First-principles data

- amorphous InGaZnO4 cooled from the melt at 270 K/ps, O atom (bonded to 1 In and 2 Ga; 3.89 Å from the defect) at interstitial H (charge +1; as a hydroxyl; nearest metals Ga at 2.4 Å, Zn at 2.6 Å, Ga at 2.6 Å, In at 2.7 Å and In at 2.7 Å): r2SCAN (remark: not checked against measurements; a learned potential made the glass; without the cell's charged background, about 0.2 eV higher per unit of positive charge; with the core hole its sign may differ) initial-state chemical shift of the O 1s binding energy from its mean in the defect-free film -0.13 eV, change in the atom's initial-state O 1s binding energy on introducing the defect 0.07 eV